First-principles data

Task: estimate the HSE06 on r2SCAN geometries result for an O atom (bonded to 1 In, 1 Ga and 1 Zn; 2.44 Å from the defect) at an O vacancy holding two H (charge 0; as two H on metals; the missing O was bonded to 1 In, 1 Ga and 1 Zn; nearest metals Ga at 1.9 Å, Zn at 2.3 Å, In at 2.5 Å, Ga at 2.8 Å and Ga at 3.1 Å) in amorphous form of InGaZnO4 (remark: such values missed their lab check; a learned potential made the glass; includes a lasting rearrangement of the glass).
Answer: oxygen-17 quadrupolar coupling C_Q 5.15 MHz